Simulation summary

| Formula | Case | Functional | Remark | Result |
|---|---|---|---|---|
| α-cristobalite SiO2(101) with 4.9 single silanols per nm² | reaction O-SiH2(SiH3)* + H2O → O-SiH2(OH)* + SiH4 (co-reactant's ligand exchange; following O-H* + Si3H8 → O-SiH2(SiH3)* + SiH4; the grafted Si is bonded to one O of the surface), 1.63 nm² cell | rev-vdW-DF2//r²SCAN+rVV10 | r2SCAN+rVV10 missed its lab check on barriers | activation energy from the adsorbed state 1.48 eV; transition-state energy relative to the separated reactants 0.81 eV; ΔE‡_rev (adsorbed products → TS) 2.37 eV |
| Ge(111), with one H on each top Ge atom | etch step (*Ge)SiH2F → *GeH + SiHF(g) (SiHF leaving), 1.25 nm² cell | RPBE//r²SCAN+rVV10 | r2SCAN+rVV10 missed its lab check on barriers; the products lie above the transition state; the saddle covers only part of the step | kinetic barrier 1.80 eV; overall activation barrier including desorption (largest uphill energy difference from any state to a later one) 2.05 eV |
| β-Si3N4(0001) without adsorbates | reaction WF5* → WF4* + F* (further dissociation; following WF6 → WF5* + F*; the grafted W is bonded to three N of the surface), surface supercell of 1.50 nm² | HSE06-D3(BJ)//r²SCAN+rVV10 | not checked against measurements; the starting surface has a lower form | forward reaction barrier, Ea,fwd 0.75 eV; reverse barrier 2.82 eV |
| H-terminated Si(100)-(2×1) (one H per dimer atom) | etch step (*Si)2(*SiH)Si• + BCl3(g) → (*Si)2(*SiH)SiCl + BCl2(g) (the dangling bond taking Cl from BCl3), in-plane cell area of 1.18 nm² | HSE06-D3(BJ)//r²SCAN+rVV10 | this method missed its lab check on barriers; semilocal DFT tends to lower or remove radicals' barriers | activation energy from the adsorbed state 1.22 eV; transition-state energy relative to the separated reactants 0.63 eV; ΔE‡_rev (adsorbed products → TS) 0.06 eV; overall activation barrier including desorption (largest uphill energy difference from any state to a later one) 1.43 eV |